Simulation summary

polar orthorhombic (Pca21) Hf0.5Zr0.5O2 with uncompensated vacancies on 3.12% of the O sites ((111) film at -2% biaxial strain, one quasi-random Hf16Zr16O62 cell) was studied in LDA (remark: not checked against measurements), where its mean static dielectric constant at fixed strain equals 21.8, its out-of-plane static dielectric constant at fixed strain equals 22.8, its mean electronic dielectric constant equals 5.85, its static k value along the long a-axis at fixed strain equals 19.5, its static dielectric constant along b at fixed strain equals 23.4 and its low-frequency dielectric constant along [001], the polar axis, at constant strain equals 22.5.
Within rev-vdW-DF2//r²SCAN+rVV10, the etch step *TiBr + HBr(g) → *TiBr-Br + H (on 1 O) (HBr splitting its H-Br bond; once the site has reacted with 1 HBr) on clean rutile TiO2(110) surface (periodic surface cell, 1.15 nm² in area) (remark: not checked against measurements; sensitive to the slab's thickness) is found to have an E_ads before reaction (negative = bound) of -0.28 eV.
the CH3C adsorbate layer on the mixed Mo–Si termination of tetragonal MoSi2(110) (slab area 1.25 × 10⁻¹⁴ cm² per cell) was studied in rev-vdW-DF2, where its work function Φ at 6.4 nm⁻² equals 3.73 eV, its mean Bader partial charge summed over each adsorbate, at 6.4 adsorbates per square nanometer equals -1.47 e, its work function Φ at 7.2 nm⁻² equals 3.58 eV and its mean Bader partial charge summed over each adsorbate, at 7.2 adsorbates per square nanometer equals -1.45 e.
Within RPBE//rev-vdW-DF2, Ti(C2H4)Cl3 on the Al-terminated (110) surface of Al3Ti (remark: the same calculation in rev-vdW-DF2 missed its lab check) is found to have a formation energy relative to Ti(s), CH4(g), HCl(g) and H2(g) of -2.20 eV.
A Cu-for-Al substitution in B3 AlSb (charge state -2, free-carrier scattering neglected, defect concentration 1 × 10²⁰ cm⁻³) was studied in PBEsol (partly with r²SCAN force constants) + T-matrix and Boltzmann transport (remark: the same calculation in r2SCAN missed its lab check on dopants that give free carriers; the defect's scattering is probably a little low), where its κL at 200 K equals 41.4 W/(m·K), its κL at 400 K equals 21.2 W/(m·K) and its κL at 600 K equals 13.9 W/(m·K).
Within scalar-relativistic r²SCAN, the As + Rh system (two neutral atoms in free space) (for the lowest-energy unrestricted determinant found) is found to have a net number of unpaired electrons at 1.3 Å of 0.00, a net number of unpaired electrons at 1.4 Å of 0.00, a net number of unpaired electrons at 1.5 Å of 0.00, a net number of unpaired electrons at 1.6 Å of 0.00, a net number of unpaired electrons at 1.8 Å of 0.00 and a net number of unpaired electrons at 2 Å of 0.00.
Within scalar-relativistic r²SCAN, an isolated pair of neutral Sc and Ba atoms (lowest electronic state found, spin-unrestricted) is found to have a net number of unpaired electrons at 0.25 Å of 1, a net number of unpaired electrons at 0.3 Å of 1, a net number of unpaired electrons at 0.35 Å of 3, a net number of unpaired electrons at 0.45 Å of 3, a net number of unpaired electrons at 0.5 Å of 3 and a net number of unpaired electrons at 0.6 Å of 3.
Within optB88-vdW//rev-vdW-DF2, the surface dissociation step AlCl2F* + * → AlCl2* + F* on Al/Rh-terminated RhAl(110) (remark: the same calculation in rev-vdW-DF2 missed its lab check) is found to have a transition-state energy relative to the adsorbed reactant of 0.72 eV and a transition-state energy relative to the gas-phase reactant of -1.35 eV.